formula	symmetry	theory	lattice mismatch strain with MgAl2O4(001) for the best simple match that retains symmetry [%]
Co2GeMn	Fm-3m	r²SCAN	0.5